Computed values

Q: What does r²SCAN+D3(BJ) give for a substitutional bismuth impurity at the antimony site in trigonal CsSnSb (P3m1, trigonal) (substituted fraction x = 1/9) (remark: doubtful: it includes the strain energy of another functional's geometry)?
A: The substitution energy is 0.21 eV.

Task: estimate the DFT-r2SCAN result for a substitutional bromine impurity at the chlorine site in cubic perovskite TlMnCl₃ (Pm-3m, cubic) (substituted fraction x = 1/18).
Answer: substitution energy 0.47 eV